First-principles data

Calculations on Mg(BH$_4$)$_2$ (space group P4$_2$nm) with r²SCAN yield a mean optical dielectric constant of 2.62. Calculations on CsPb(CO$_3$)F (space group P$\bar{6}$m2) with r²SCAN yield a mean optical dielectric constant of 3.16.